DFT results

InAl3As4 [P-4m2, #115] was studied in HSE06@PBE, where its calculated E_gap equals 1.74 eV.